transition-state theory on HSE06-D3(BJ)//r²SCAN+rVV10 gives the reaction O-VO(OiPr)2* → O-VHO(OiPr)* + Me2C=O (β-hydride elimination; following O-H* + VO(OiPr)3 → O-VO(OiPr)2* + iPrOH; the grafted V is bonded to one O of the surface) on α-cristobalite SiO2(101) terminated by 4.9 non-geminal single silanol groups per nm² (1.63 nm² supercell) (remark: not checked against measurements; the products lie above the transition state) a log10 of the rate constant of crossing the barrier in s⁻¹ (100 °C) of -12.6, a log10 of the rate constant of crossing the barrier in s⁻¹ (200 °C) of -7.2, a log10 of the rate constant of crossing the barrier in s⁻¹ (300 °C) of -3.6 and a log10 of the rate constant of crossing the barrier in s⁻¹ (400 °C) of -1.1.